Calculated properties

La4SeS3F4 (Fmm2) was studied in r2SCAN, where its electron band mass equals 0.43 m_e. TiNa2Rb2Te4 (C222) was studied in PBEsol (remark: doubtful), where its electron band mass equals 1.60 m_e. LiNaTe (P4_2/mmc) was studied in LDA, where its electron band mass equals 0.22 m_e. CsCd2GaSe4 (I-42m) was studied in r2SCAN, where its electron band mass equals 0.09 m_e. Within TASK, Li2NaRbSe2 (P4mm) is found to have an electron band mass of 0.37 m_e. In3Ga2AlN6 (Pmm2) was studied in r2SCAN, where its electron band mass equals 0.11 m_e. Within r2SCAN, Al2CuSbSe2 (I-4m2) is found to have an electron band mass of 0.15 m_e. Within EV93, CdCu2SiSTe2Se (Cm) is found to have an electron band mass of 0.15 m_e.